Computed values

| compound | system | method | remark | log10 of the uptake rate on TiN(100) over that on Si3N4 (150 °C) | log10 of the uptake rate on TiN(100) over that on Si3N4 (250 °C) | log10 of the uptake rate on TiN(100) over that on Si3N4 (350 °C) |
|---|---|---|---|---|---|---|
| bare (100)-oriented TiN relative to amorphous Si₃N₄ with surface group densities of 4.3 nm⁻² for NH₂ and 4.3 nm⁻² for NH | initial uptake of bis(ethylcyclopentadienyl)ruthenium after the inhibitor butanal (100 Pa; a layer with a one-molecule gap in each cell wherever it stays), precursor pressure at the surface 10 Pa | transition-state theory on rev-vdW-DF2//r2SCAN+rVV10 (no better than guessing on published processes) | this method missed its lab check on sticking probabilities; first steps on ideal surfaces, not a film's selectivity; one patch of a glass that a learned potential made; the slab has a lower form; this approach missed its lab check on selectivity; uptake on Si3N4 is rough; uptake on TiN(100) is rough | -3.7 | -2.9 | -2.3 |